Computed values

| formula | space group | system | theory | result |
|---|---|---|---|---|
| AgSn15Te16 | Im-3m | - | r2SCAN+rVV10 | total magnetic moment per atom 0.0 μB/atom |
| ScNiSn | Pnma | - | r²SCAN | theoretical band gap 0.0 eV |
| Os2NbGa(111) surface | Fm-3m, No. 225 | - | r²SCAN | surface energy per unit area 3.2 J m⁻² |
| V2SiO7 | Pa-3, No. 205 | interstitial sodium atom | r²SCAN | Na binding energy (one added atom) 1.45 eV; insertion voltage for a single Na atom 1.45 V; volume occupied by a single inserted Na atom 2.0 Å^3; Na-induced change in net cell magnetic moment (one atom added) 1 Bohr magnetons |
| BiIrSe | P213 | temperature: 300 | r²SCAN | largest principal value of the r2SCAN BTE lattice thermal conductivity tensor at 300 K 11.82 W m-1 K-1; r2SCAN-BTE orientationally averaged lattice thermal conductivity at 300 K in the isotopically pure limit 11.89 W m-1 K-1; r2SCAN BTE 4ph share of heat-carrying phonon scattering at T = 300 K 3.0 %; Λ_50 at 300 K (phonon BTE, r2SCAN) 124.5 nm; κ_L along a at 300 K (BTE, r2SCAN) 11.82 W m-1 K-1; lattice thermal cond. κ_latt ∥ b (T = 300 K, r2SCAN, Boltzmann eq.) 11.82 W m-1 K-1 |
| Cu4Te5Se | Pmmn, No. 59 | - | r²SCAN | formation energy 0.0 eV atom⁻¹ |
| LiCa4B3N6 | Im-3m, No. 229 | - | r²SCAN | theoretical band gap 2.7 eV |
| Cu2SnTe3(011) surface | Imm2, No. 44 | - | r2SCAN+rVV10 | surface energy per unit area 0.5 J m⁻² |
| C6H18B10O2 | P-1, No. 2 | - | G0W0@r2SCAN | theoretical smallest direct gap from G0W0 with spin-orbit coupling 8.39 eV; smallest vertical gap minus band gap by single-shot GW including spin-orbit effects 0.00 eV |
| chalcopyrite-type ZnSiP2 | - | - | r2SCAN+rVV10 | cell volume per atom 19 Å³ per atom |
| AgCd2AlTe4 | I-42m, No. 121 | temperature: 300, carriers: electrons, doping: 19 | r²SCAN | longitudinal elastic constant supplied to AMSET 64 GPa |
| Ni3PtGe4(012) surface | P2_1/m, No. 11 | no spin | r²SCAN | workfunction 4.8 eV |
| CuHg2AlS4(001) surface | I-42m, No. 121 | - | r2SCAN+rVV10 | surface energy per unit area 0.5 J m⁻² |
| Zr3C2 | R-3m | dilute Ir solute | r²SCAN | enthalpy of dissolution per Ir atom 0.62 eV; E_sol(Ir) at the solubility limit 2.72 eV; Ir impurity relaxation volume Ω_rel 11.6 Å^3 |
| Hf3Ni5(310) surface | Cmcm, No. 63 | no spin | r²SCAN | surface energy per unit area 2.2 J m⁻² |
| VMo3 | Fm-3m, No. 225 | - | r²SCAN | elongation of the equilibrium morphology 1; ECS flatness 1; percentage of total facet area from the dominant form in the equilibrium morphology 48 %; weighted surface energy γ̄ (Wulff shape) 3.19 J m⁻²; E_f of a 5 nm nanoparticle 0.265 eV atom⁻¹; equilibrium crystal shape (ECS) sphericity Ψ 0.97 |
| InV3O9 | C2/c, No. 15 | - | HSE06 | smallest HSE06 direct gap between the first and second conduction bands near the band edge (up to 5 eV) 0.12 eV |
| Zn2TeI3 | P21/c | - | r2SCAN+D4 | total magnetic moment per atom 0.0 μB/atom |
| Cu2ZnSiTeSe3 | Cm, No. 8 | - | r2SCAN+rVV10 | cell volume per atom 22 Å³ per atom |
| LaCuSe2 | P2_1/c, No. 14 | - | r2SCAN+rVV10 | total magnetic moment per atom 0.0 μB/atom |
| Ti4ON3 | Pm-3m | - | r²SCAN | D_calc 5.44 g/cm3; energy relative to the most stable decomposition products 59 meV/atom; atomization energy per atom 6.59 eV atom⁻¹; DOS at E_F 0.47 per eV per atom |
| beta-NaGaO2 | - | - | r²SCAN | modulus of elasticity in shear 35 GPa; Young modulus 91 GPa |
| CaZn2N2 | P-3m1, No. 164 | - | r²SCAN | modulus of elasticity in shear 90 GPa; Young modulus 221 GPa |
| TiSn15Te16 | Im-3m, No. 229 | - | r2SCAN+rVV10 | bulk modulus 39 GPa |